Task: estimate the r²SCAN result for Na2LiCa3Mg3Sb2AsTe3 in P31m.
Answer: density 3.73 g/cm³, energy above competing phases 70 meV/atom and cohesive energy 3.14 eV/atom

Task: estimate the r2SCAN+rVV10 result for MoNOF7 in R3m.
Answer: density 3.28 g/cm³, energy above competing phases 34 meV/atom and cohesive energy 4.02 eV/atom

Task: estimate the r²SCAN result for MoNb2K2Si6N12 in P-62m.
Answer: density 4.36 g/cm³, energy above competing phases 76 meV/atom and cohesive energy 5.69 eV/atom

Q: What does r²SCAN give for Sn6Co4Te3S3 in R3?
A: The density is 6.91 g/cm³, the energy above competing phases is 52 meV/atom and the cohesive energy is 3.61 eV/atom.

When Ba2TiO4 (P21/c) is measured, the density is 5.3 g/cm³ (pycnometric).
Task: estimate the r2SCAN+U result for barium orthotitanate in P2_1/c.
Answer: density 5.14 g/cm³ and energy above competing phases -14 meV/atom

Q: What does r²SCAN give for Sn4BiPTe4 in Pnma?
A: The density is 6.30 g/cm³, the energy above competing phases is 56 meV/atom and the cohesive energy is 2.94 eV/atom.

Task: estimate the r²SCAN result for Zn2LiGe in F-43m.
Answer: density 5.78 g/cm³, cohesive energy 2.13 eV/atom and states at Fermi level 0.276 per eV per atom

Q: What does r2SCAN+rVV10 give for Cd3BeSe4 in P-43m?
A: The density is 5.47 g/cm³, the energy above competing phases is 37 meV/atom and the cohesive energy is 3.07 eV/atom.

Task: estimate the r2SCAN+rVV10 result for RhAgSe2 in R3m.
Answer: density 7.47 g/cm³, energy above competing phases 60 meV/atom and cohesive energy 3.93 eV/atom

Task: estimate the r²SCAN result for Zr3ScC3O in P4/mmm.
Answer: density 6.09 g/cm³, energy above competing phases 67 meV/atom, cohesive energy 7.37 eV/atom and states at Fermi level 0.21 per eV per atom

Q: What does r2SCAN+rVV10 give for InMn2TlTe4 in Ima2?
A: The density is 5.47 g/cm³, the energy above competing phases is 80 meV/atom and the cohesive energy is 3.18 eV/atom.

In experiments on BaSO4 (Pnma), the density is 4.5 g/cm³ (barite, pure) and the cohesive energy is 2929 kJ/mol (298.15 K, enthalpy of atomisation at 298 K).
Task: estimate the r2SCAN+rVV10 result for barium sulfate in Pnma.
Answer: density 4.55 g/cm³, energy above competing phases -160 meV/atom and cohesive energy 5.27 eV/atom

Experimentally, Ta0.5Hf0.5C (alloy, rock salt, Fm-3m) has a density of 13.6 g/cm³ (X-ray diffraction).
Q: What does r²SCAN give for TaHfC2 in P4/mmm?
A: The density is 13.59 g/cm³, the energy above competing phases is 27 meV/atom, the cohesive energy is 8.29 eV/atom and the states at Fermi level is 0.26 per eV per atom.

Q: What does r²SCAN give for MoHfB4 in P6/mmm?
A: The density is 9.48 g/cm³, the energy above competing phases is 102 meV/atom, the cohesive energy is 6.78 eV/atom and the states at Fermi level is 0.35 per eV per atom.

Task: estimate the r²SCAN result for Cu4CaAs2 in R-3m.
Answer: density 6.65 g/cm³, energy above competing phases 15 meV/atom and states at Fermi level 0.19 per eV per atom

Q: What does r²SCAN give for TiZr6N6H2 in R3m?
A: The density is 6.79 g/cm³, the energy above competing phases is 26 meV/atom, the cohesive energy is 6.48 eV/atom and the states at Fermi level is 0.30 per eV per atom.